Calculations on rhombohedral TaS2 (tantalum disulfide) (space group No. 166) (under an applied pressure of 2 GPa) with HSE06+D3(BJ) yield a computed band gap of 0.00 eV. Calculations on rhombohedral AlB3Sb4 (space group No. 160) with r²SCAN yield a computed band gap of 0.00 eV. Calculations on tetragonal Pd6SiSb (space group No. 123) with r²SCAN yield a computed band gap of 0.00 eV. Calculations on tetragonal Mo10B4AsP (space group No. 97) ([100] axis strained uniaxially by -1%) with GGA-PBEsol yield a computed band gap of 0.00 eV. When unstrained NiSi (Pnma) is measured, the band gap is 0 eV (metallic, no gap). Calculations on epsilon-FeSi-type nickel monosilicide (+4.5% shear, axes [001] and [110]) with HSE yield a computed band gap of 0.00 eV. Calculations on tetragonal Sn2Cu2Ce (space group No. 139) with HSE yield a computed band gap of 0.00 eV. Calculations on WMnAs (space group P4/nmm) with HSE (remark: not the ground state) yield a computed band gap of 0.00 eV. Calculations on triclinic In4Rb4As3P (space group No. 1) with GGA-PBEsol yield a computed band gap of 0.45 eV. With HSEsol, we obtain for cubic InMn4Zr (space group No. 216) (AFM ↑↑↓↓) a computed band gap of 0.00 eV. With HSE, we obtain for trigonal TiZr3Sb2As2 (space group No. 156) (ordering with P3m1 symmetry, 20% of pairs unlike) a computed band gap of 0.00 eV. Calculations on triclinic C4H5N3Se (space group No. 2) (under an applied pressure of 3 GPa) with HSE06+D3 yield a computed band gap of 4.28 eV. Calculations on tetragonal VScSb (space group No. 139) with MS0 yield a computed band gap of 0.00 eV. With HSE, we obtain for cubic Co2ZrEr (space group No. 225) a computed band gap of 0.00 eV. With HSE, we obtain for trigonal Mo4Cr2Ta3 (space group No. 164) (under uniaxial strain of +2.25% in the [1-100] direction, other dimensions fixed) a computed band gap of 0.00 eV. With r²SCAN, we obtain for tetragonal Pb3CGe2 (space group No. 115) a computed band gap of 0.00 eV. Calculations on hexagonal Sn3NiRh2La3 (space group No. 189) with HSE yield a computed band gap of 0.00 eV.